Calculated properties

- gas-phase reaction TaCl(OiPr)4 → Ta(OiPr)4 + Cl: PBE0-D3(BJ) r(Ta-Cl), leaving ligand, reactant geometry 2.446 Å, total Wiberg-Mayer bond order to the leaving ligand 0.64, compliance-based force constant of the bond that breaks 135 N/m, QTAIM charge of the leaving ligand in the reactant -0.69 e, electronic dissociation energy to frozen fragments 548 kJ/mol